Simulation summary

HSE run on CsKPdSi₂ (space group P-6m2, #187) finished: calculated smallest direct gap = 0.991 eV
DD-PBE0 run on CdZn₂S₂Se (space group C222, #21) finished: calculated smallest direct gap = 1.752 eV